Computed values

Calculations on an Al-on-Zn substitution in La2ZnCrO6 [R-3] (1 in 4) with r²SCAN yield a total spin magnetic moment of the cell of 9 μ_B and a maximum local spin moment of 2.299 μ_B.